Formula & Symmetry & System & Theory & Remark & Result \\
\hline
A-type La$_{2}$O$_{3}$ & - & C$_\text{La}$ center, total spin moment of 1 μB in the +2 charge state and 0 μB in the +1 charge state & DD-r2SCAN & the same atoms are lower as another defect & configuration coordinate displacement ΔQ for the +2/+1 transition 4.01 amu^½ Å; peak atomic displacement for the +2/+1 charge-state pair 0.27 Å \\
amorphous In-Ga-Zn oxide (In:Ga:Zn = 1:2:1) & - & Ga atom (bonded to 5 O and 1 H; to 4 O without the defect; 1.81 Å from the defect) at interstitial H (charge -1; as H on metal; nearest metals Zn at 1.6 Å, Ga at 1.8 Å, Ga at 2.6 Å, Ga at 3.2 Å and In at 3.2 Å) & LAK on r2SCAN geometries & such values missed their lab check; a learned potential made the glass; usually not the lowest form at this charge; includes a lasting rearrangement of the glass; the sign means little, as η is near 1 & C_Q(⁷¹Ga) 11.6 MHz \\
GaP (gallium phosphide) & - & O$_\text{P}$-N$_\text{P}$ pair, charge 0, spin 1/2, about Cs symmetry, nucleus: P with 4 Ga at 2.36 Å, 6.02 Å from the atom with the most spin, mean of 2 alike & HSE06 & the isotropic part lacks core polarization & isotropic ³¹P hyperfine coupling constant 38.2 MHz; dipolar ³¹P hyperfine coupling T (A∥ = A$_{iso}$ + 2T) 4.85 MHz \\
SiO2 on the polar faces of 4H-SiC & - & Si atom (bonded to 3 C at 1.85 to 1.88 Å and 1 P at 2.18 Å; bonded to the added P; 1.4 Å into the 4H-SiC from the interface at the C face (000-1) of 4H-SiC) at a C dangling bond (backed by three Si) with P in place of the C (charge 0; 0.3 Å into the 4H-SiC from the interface at the C face (000-1) of 4H-SiC) in a stack & HSE06 & one small model of the interface & silicon partial atomic charge (IAO scheme, ground state) 0.90 e \\
reaction TiI4* → TiI3* + I* on Al-terminated Al3Ti(110) precovered with 5.7 C2H5 per nm² & - & simulation cell of 1.4 nm² in the surface plane & harmonic transition-state theory on r2SCAN+rVV10//rev-vdW-DF2 & the same calculation in rev-vdW-DF2 missed its lab check on clean surfaces' barriers; the saddle has no imaginary mode on a rigid slab; the program warned about an electronic state; the layer rearranges into a higher form than its reference, and a lower one may exist; may be too fast, as any rise to the separated fragments isn't counted & log10(k$_{1}$/s⁻¹), forward step, T = 200 °C 4.5; log10(k$_{1}$/s⁻¹), forward step, T = 300 °C 5.8; log10(k$_{1}$/s⁻¹), forward step, T = 400 °C 6.8; log10 of the reactive sticking probability at 300 °C, assuming no blocking by the layer -7.4 \\
gas-phase dissociation Pt(CO)3(py)⁺ → Pt(CO)3⁺ + pyridine & - & py: pyridine & ωB97M-V//ωB97X-D3(BJ) & not checked against measurements & energy of dissociation at 0 K 1.69 eV \\
AlN(10-10), with one F on each top Al and one H on each top N & - & etch step *Al + *NH2 + HBr(g) → *Al-Br + NH3(g) (HBr turning NH2 into NH3; once the site has reacted with 1 HBr), 0.93 nm² cell & HSE06-D3(BJ)//r2SCAN+rVV10 & not checked against measurements; the reference surface relaxed to a lower form & adsorption energy E$_{ads}$ before reaction (negative = exothermic) -0.45 eV \\
B out-diffusion at the stepped Rh(211) surface & - & absorbed B (up to 2.15 Å deep) to adsorbed, each in its lowest-energy site, 1.4 atoms/nm² & rev-vdW-DF2 + harmonic transition-state theory & not checked against measurements & lg(k/s⁻¹) at 200 °C 7.6; lg(k/s⁻¹) at 300 °C 8.6; lg(k/s⁻¹) at 400 °C 9.3 \\
monoclinic HfO$_{2}$ & P2$_{1}$/c & Sc$_\text{Hf}$-N$_\text{O}$ pair, q = +1, S = 1/2, 3-fold coordinated O site with a mean Hf–O distance of 2.08 Å, approximate C1 symmetry & DD-PBE0 on HSE06 geometries & - & spin population summed over all Hf atoms 0.01 electrons; spin population summed over all N atoms 0.79 electrons; spin population summed over all O atoms 0.20 electrons; spin population summed over all Sc atoms 0.00 electrons \\
a-Ga-Zn-O (cation ratio Ga:Zn = 1:2) & - & Zn atom (bonded to 4 O at 1.93 to 2.07 Å), non-defective cell, melt-quench realization 7 & r2SCAN with semicore states & such values missed their lab check; a learned potential made the glass & ⁶⁷Zn NQCC (C_Q) 15.8 MHz \\
HfZrO$_{4}$ (hafnium zirconium oxide) & Pc & V$_\text{O}$-W$_\text{Hf}$ pair, polar orthorhombic phase, Hf and Zr in alternate (001) planes, charge +3, spin 1/2, on the O site with 2 Hf and 2 Zr at a mean 2.19 Å, about C1 symmetry, nucleus: O with 1 W at 1.98 Å and 2 Zr at 2.08 to 2.21 Å, 1.98 Å from the atom with the most spin & HSE06 & - & ¹⁷O principal hyperfine coupling constant (smallest in magnitude) 5.18 MHz; ¹⁷O A-tensor eigenvalue of intermediate magnitude 6.79 MHz; ¹⁷O principal hyperfine coupling constant (largest in magnitude) -19.7 MHz; core correction A$_{1c}$ to the ¹⁷O Fermi-contact hyperfine coupling 5.02 MHz \\
a-Ga-Zn-O (cation ratio Ga:Zn = 1:1) & - & O atom (bonded to 3 Ga and 1 Zn; to 2 Ga and 1 Zn without the defect; 2.95 Å from the defect) at interstitial H (charge -1; as a hydroxyl; nearest metals Zn at 2.2 Å, Zn at 2.4 Å, Ga at 2.5 Å, Ga at 3.0 Å and Ga at 3.0 Å) & r2SCAN & not checked against measurements; a learned potential made the glass; metals trap two of the electrons; includes a lasting rearrangement of the glass; without the cell's charged background, about 0.2 eV higher per unit of positive charge; with the core hole its sign may differ & O 1s binding energy shift in the initial-state approximation, relative to the O mean in the pristine film 0.19 eV; initial-state O 1s core-level binding energy shift relative to the same atom in the defect-free structure 0.42 eV \\
[AsO$_{3}$(C$_{2}$H$_{3}$O$_{2}$)]²⁻(aq) & - & tetrahedral, singlet, ligand bound by 1 carboxyl O; ligand, in any protonation state: acetate & ωB97M-V/SMD//B3LYP-D4 with no outer waters & - & WBI(As–O_carboxyl) 0.46; Wiberg bond index for As–O(oxido) 1.05 \\
Ni(111) (clean surface) & - & ordered monolayer of the carboxylic acid C12H25NO2 (R-COOH → RCOO* + ½ H2, R = 11-aminoundecyl), molecular coverage 4.81 nm⁻², 1 per periodic cell & optB88-vdW on rev-vdW-DF2 geometries & not checked against measurements; noisy by about 0.05 eV & work function of the unfunctionalized surface 5.39 eV \\
(CH$_{3}$)$_{3}$CNH$_{2}$(ads) → CH$_{3}$C(CH$_{2}$)(CH$_{3}$)NH$_{2}$(ads) + H(ads) on Ru(0001) with 1.3 nm⁻² of preadsorbed 1,5-cyclooctadiene & - & 1.59 nm² cell, cod: 1,5-cyclooctadiene & r2SCAN+rVV10//rev-vdW-DF2 & the same calculation in rev-vdW-DF2 missed its lab check on clean surfaces' barriers; the clean surface's cell may differ in width & change in apparent activation energy relative to the clean surface, both measured from the gas phase 0.40 eV \\
N transport along the Σ11 (113)/[1$\bar{1}$0] symmetric tilt grain boundary in face-centred cubic Ag & - & - & PBEsol & the same calculation in r2SCAN missed its lab check & N_i migration barrier, [1$\bar{1}$0] direction 0.79 eV; N_i migration barrier, [33$\bar{2}$] direction 0.94 eV \\